We ran HISS+SOC on a sheet of AuTlBr4 in C2/m (1 layer) and found that its electron affinity is 5.31 eV.
We ran PBEsol on HoPtSi in Pnma, No. 62 and found that its volume is 18.1 Å³/atom.
When a nickel atom occupying a boron lattice site in Ca3BPO3 in P63/mmc, No. 194 (1 in every 6 substituted) is calculated with r2SCAN+rVV10, the substitution energy is 6.83 eV.
When the (001) Mg3PdAu surface in Cmcm, No. 63 (film thickness 9.4 Å) is calculated with TM, the density of states within about 0.2 eV of the Fermi level is 0.415 states/eV per atom.
We ran HSE06 on a neutral O vacancy (next to 2 Ti) in Ba3Ti2MoO9 in P-3m1 (30-atom cell, from the pure elements) (remark: doubtful: it includes the strain energy of another functional's geometry) and found that its defect formation energy is 5.65 eV.
When the (110) L21 FeCo2Ga surface (film thickness 4.0 Å) is calculated with PBEsol, the surface energy is 2.32 J/m2.
We ran HSE06 on a neutral niobium monovacancy in Sr2LaNbN4 in Pmn21, No. 31 (32-atom cell, μ_i = μ_i(pure element)) and found that its defect formation energy is 13.45 eV.
We ran PBEsol on a copper atom occupying a nickel lattice site in ZrNiSi in P4/nmm, No. 129 (1 in every 8 substituted) and found that its substitution energy is 0.63 eV.
We ran PBEsol+DMFT on the (100) Ta4CoSi surface in I422, No. 97 (film thickness 9.2 Å) and found that its calculated band gap is 0.00 eV.
We ran optPBE-vdW on an arsenic atom occupying a selenium lattice site (next to 6 Sn) in SrSn2Se3 in P-3m1, No. 164 (1 in every 12 substituted) and found that its substitution energy is 1.46 eV.
When a neutral oxygen monovacancy (site 1 of 3) in a sheet of PdN2O6 (36-atom simulation cell) is calculated with HISS (remark: doubtful), the ionization energy is 9.25 eV.
When the (11-20) CoNiCu2 surface in R3m, No. 160 (film thickness 5.0 Å) is calculated with PBEsol, the density of states within about 0.2 eV of the Fermi level is 0.999 states/eV per atom, the spin polarisation near the Fermi level is -61.19 % and the largest spin moment on one atom is 1.881 μB.
When the (0001) ordered Sn0.5Ge0.5 surface in P63/mmc, No. 194 (hydrogen-terminated film, 7.1 Å thick) is calculated with LDA, the ionization energy is 4.48 eV.
We ran PBEsol on CsTl2H3F6 in C2/m, No. 12 and found that its mean distance from Cs to its 6 nearest neighbours is 2.976 Å and its mean distance from Tl to its 6 nearest neighbours is 2.775 Å.
When CaHgSn in P63mc is calculated with r2SCAN+SOC, the density of states within about 0.2 eV of the Fermi level is 0.115 states/eV per atom.
When VRe2O8 in P-3m1, No. 164 is calculated with r2SCAN, the net moment is 0.27 μB/atom.
When the (100) Ta2AuAl surface in I4/mmm, No. 139 (film thickness 3.9 Å) is calculated with HSE06, the density of states within about 0.2 eV of the Fermi level is 0.748 states/eV per atom.
We ran PBEsol on the (11-20) Zr3N2 surface in R3m, No. 160 (film thickness 8.0 Å) and found that its surface energy is 2.34 J/m2.
We ran r2SCAN on N substituting for O (next to 6 Ba) in Ba3NiO5 in I4/mcm (1 in 20) and found that its density of states within about 0.4 eV of the Fermi level is 0.382 states/eV per atom, its spin polarisation near the Fermi level is -50.53 %, its net spin moment of the cell is 13 μB and its largest spin moment on one atom is 1.957 μB.
When a neutral gallium monovacancy (site 2 of 2) in In5Ga2As7 in R3m, No. 160 (42-atom cell, μ_i = μ_i(pure element)) is calculated with HSE06 (remark: doubtful: it includes the strain energy of another functional's geometry), the defect formation energy is 4.19 eV.
When a bismuth atom occupying an indium lattice site in corundum-type In2S3 (1 in every 16 substituted) is calculated with LDA (remark: doubtful: it includes the strain energy of another functional's geometry), the substitution energy is 0.87 eV.
We ran HSE06 on the (11-20) surface of FeCo4Ni in P3m1 (4.9 Å film) and found that its calculated band gap is 0.00 eV.
When NbMoB in P21/m, No. 11 is calculated with PET-MAD-S 1.6 (machine-learned potential), the volume is 12.8 Å³/atom.
We ran r2SCAN on the (11-20) HfZrPd4In2 surface in P-6m2, No. 187 (film thickness 4.5 Å) and found that its density of states within about 0.2 eV of the Fermi level is 0.691 states/eV per atom.
We ran PBEsol on the (110) surface of B2 TiRu in Pm-3m (8.6 Å film) and found that its work function is 4.66 eV.
When Ba2CdZnO2S2 in P3m1, No. 156 is calculated with r2SCAN, the energy of formation is -1.95 eV/atom.
We ran r2SCAN on SnSiC4N8 in P-43m, No. 215 and found that its mean electron mass is 1.83 m_e.
We ran HSE06 on the (11-20) surface of MgTi2C in R-3m (6.1 Å film) and found that its work function is 3.33 eV.
When a manganese atom occupying a tantalum lattice site (site 3 of 4) in Ta4V2C3 in P3m1, No. 156 (1 in every 16 substituted) is calculated with r2SCAN (remark: doubtful), the net spin moment of the cell is 2.471 μB.
When an iron atom occupying a molybdenum lattice site (site 1 of 2) in WMoSeTe3 in P3m1, No. 156 (1 in every 6 substituted) is calculated with rVV10 (remark: doubtful: the moment doesn't fit the electron count, so bands are partly filled on this k-mesh), the net spin moment of the cell is 1.854 μB and the largest spin moment on one atom is 1.614 μB.
We ran PBEsol on TiSiNbGe3 in C2, No. 5 and found that its density of states within about 0.2 eV of the Fermi level is 0.322 states/eV per atom, its shear modulus (Hill average) is 107.3 GPa, its Young's modulus (Hill average) is 259.0 GPa, its Poisson's ratio (Hill average) is 0.207, its longitudinal speed of sound in a polycrystal is 6.439 km/s and its transverse speed of sound in a polycrystal is 3.914 km/s.
We ran LDA on the (100) BaIn2Te4 surface in I422, No. 97 (film thickness 12.7 Å) and found that its calculated band gap is 1.20 eV.